First-principles data

r²SCAN gives Ni10P3Sn [P-3m1, No. 164] a mean Bader basin volume (Ni) of 10.6 Å³, a mean Bader basin volume (Sn) of 15.8 Å³ and a mean Bader basin volume (P) of 12.4 Å³.

r²SCAN gives GePdSb [P21/c, No. 14] a mean Bader basin volume (Pd) of 18.6 Å³, a mean Bader basin volume (Ge) of 18.3 Å³ and a mean Bader basin volume (Sb) of 24.5 Å³.

r2SCAN+U gives BrFPu [P4/nmm, No. 129] a mean Bader basin volume (Pu) of 21.9 Å³, a mean Bader basin volume (Br) of 30.6 Å³ and a mean Bader basin volume (F) of 12.5 Å³.

r2SCAN+U+rVV10 predicts that CuO6Se2Tl2 [C2/m, No. 12] has a mean Bader basin volume (Tl) of 28.0 Å³, a mean Bader basin volume (Cu) of 12.8 Å³, a mean Bader basin volume (Se) of 15.4 Å³ and a mean Bader basin volume (O) of 14.7 Å³.